Simulation summary

Formula  Space group  Functional  Heat of formation [eV atom⁻¹]
MgNiSi2  P2_1/m  DFT-r2SCAN  -0.30